Calculated properties

Task: estimate the DFT (PBEsol) result for a tellurium-on-antimony substitution in LaSSbZn in No. 166 (1-in-8 replacement).
Answer: calculated HOMO-LUMO energy gap ΔE$_{HL}$ 0.000 eV

Q: What does SOGGA give for a sulfur-on-arsenic substitution (site 3 of 3) in Al$_{6}$As$_{3}$P$_{2}$Sb in No. 156 (1-in-9 replacement)?
A: The calculated HOMO-LUMO energy gap ΔE$_{HL}$ is 0.000 eV.